MgHgTeSe [Cm]
functional: TASK
remark: doubtful
harmonic mean of the directional hole effective masses: 0.373 m_0